DFT results

When HgBeTe2 in I-42d is calculated with HSE06 hybrid DFT, the calculated band gap is 1.9 eV.
We ran r2SCAN meta-GGA on the (111) facet of dysprosium(III) oxide (Dy<sub>2</sub>O<sub>3</sub>) in Ia-3 and found that its surface energy is 1.1 J/m2.
We ran r2SCAN meta-GGA on Cs<sub>8</sub>Hg<sub>7</sub>TiH<sub>8</sub>F<sub>48</sub> in Cm and found that its shear modulus is 7 GPa and its Young's modulus is 19 GPa.
We ran r2SCAN+rVV10 on Sc<sub>3</sub>AsTe<sub>3</sub> in Pm-3m and found that its bulk modulus is 68 GPa.
When Ba<sub>3</sub>Ti<sub>2</sub>O<sub>7</sub>(010) in Fmm2 is calculated with r2SCAN meta-GGA, the surface energy is 0.4 J/m2.
We ran r2SCAN meta-GGA on Mg<sub>2</sub>PN<sub>3</sub> in Cc and found that its shear modulus is 85 GPa and its Young's modulus is 216 GPa.
We ran r2SCAN+rVV10 on La<sub>16</sub>MgPd<sub>15</sub>Sb<sub>32</sub>(112) in I-42m and found that its surface energy is 0.9 J/m2.
When eitelite Na<sub>2</sub>Mg(CO<sub>3</sub>)<sub>2</sub> is calculated with r2SCAN meta-GGA, the depth of the self-trapped hole's level is 2.46 eV and the hole self-trapping energy is 1.148 eV.
We ran r2SCAN meta-GGA on HgAu<sub>4</sub>Ge<sub>2</sub>S<sub>7</sub> in Cc and found that its electronic permittivity by r2SCAN is 7.78.
When BaFe<sub>2</sub>Si<sub>2</sub> in I4/mmm is calculated with r2SCAN meta-GGA, the bulk modulus is 53 GPa.
We ran HSE06 hybrid DFT on KSrDyWO<sub>6</sub> in F-43m (remark: 4f levels left out) and found that its calculated least direct gap is 4.00 eV.
When ZnSb2O6 in P42/mnm is calculated with r2SCAN+rVV10, the magnetic moment is 0.0 μB/atom.